First-principles data

ordered Na₀.₅Li₀.₅Cl [P4/mmm] by PBEsol => bulk modulus 30 GPa
ordered MgBr₀.₅Cl₁.₅ [Cm] by PBE+D3(BJ) => mean electronic relative permittivity 3.005, long-wavelength refractive index (mean over directions) 1.734
Al₂Ga₂SiO₈ [C2/m] by MACE-MPA-0 (machine-learned potential) (remark: without LO-TO splitting) => top optical phonon 829 cm-1
ordered MgSn₀.₅Si₀.₂₅Ge₀.₂₅N₂ [P1] by HSEsol (remark: doubtful: it includes the strain energy of another functional's geometry) => energy of mixing from Mg2SnSiN4 and Mg2SnGeN4 in the Pc structure 0.756 meV/atom